Calculated properties

| crystal | space group | system | functional | remark | result |
|---|---|---|---|---|---|
| Au3Ag2In | P-6m2 | neutral In-on-Ag antisite, 24-atom cell | HSE | - | density of states within about 0.4 eV of the Fermi level 0.237 states/eV per atom |
| MgYRh | Pnma | Zn substituting for Mg, 1 of 8 replaced | optB88-vdW | - | density of states within about 0.4 eV of the Fermi level 0.519 states/eV per atom |
| ZrGaAl2 | I4/mmm | neutral Al monovacancy, cell size N_atoms = 36 | GGA-PBEsol | - | density of states within about 0.4 eV of the Fermi level 0.408 states/eV per atom |
| SrCuGe | P213 | - | PBEsol+D3 | doubtful: the average over energy may be far from the value at the Fermi level itself, and can even change the other way | density of states within about 0.4 eV of the Fermi level 0.482 states/eV per atom |
| ScGe2 (scandium digermanide) | Cmcm | As substituting for Ge (next to 2 Ge and 6 Sc), 1 of 36 replaced | GGA-PBEsol | doubtful | density of states within about 0.4 eV of the Fermi level 0.382 states/eV per atom |
| LaAlGe | P-6m2 | neutral C interstitial, 24-atom cell | rev-vdW-DF2 | - | density of states within about 0.4 eV of the Fermi level 0.332 states/eV per atom |
| SrRhGeSi2 | I4mm | neutral Ge monovacancy, cell size N_atoms = 25 | r2SCAN+rVV10 | - | density of states within about 0.4 eV of the Fermi level 0.389 states/eV per atom |
| Ti2ZrMoTe8 | P2/m | - | r2SCAN+rVV10 | not the ground state | density of states within about 0.4 eV of the Fermi level 0.376 states/eV per atom; spin polarisation near the Fermi level 22.19 %; largest spin moment on one atom 1.891 μB |
| Cs2NaNbOF5 | I4mm | neutral Na self-interstitial, cell size N_atoms = 30 | OFR2 | doubtful: the average over energy may be far from the value at the Fermi level itself, and can even change the other way | density of states within about 0.4 eV of the Fermi level 0.269 states/eV per atom |
| SrIn5 | F-43m | neutral Sr monovacancy, cell size N_atoms = 24 | HSE | doubtful | density of states within about 0.4 eV of the Fermi level 0.430 states/eV per atom |
| Hf5SnSb2 | C2/c | - | DFT-LDA | - | density of states within about 0.4 eV of the Fermi level 0.728 states/eV per atom |
| PtNi4CuAl6 | P4mm | - | mBEEF | - | density of states within about 0.4 eV of the Fermi level 0.333 states/eV per atom |
| MgSc2Sn2 | P4/mbm | neutral Mg monovacancy, cell size N_atoms = 30 | GGA-PBEsol | - | density of states within about 0.4 eV of the Fermi level 0.617 states/eV per atom |
| Ta2WSe4Te2 | P3m1 | - | MS-PBEl | - | density of states within about 0.4 eV of the Fermi level 0.569 states/eV per atom |
| Hf5Ga3 | P63/mcm | neutral Ga self-interstitial, cell size N_atoms = 32 | DFT-LDA | - | density of states within about 0.4 eV of the Fermi level 0.805 states/eV per atom |
| V3Mo | Fm-3m | Ti substituting for Mo, 1 of 8 replaced | HSE12 | - | density of states within about 0.4 eV of the Fermi level 0.941 states/eV per atom |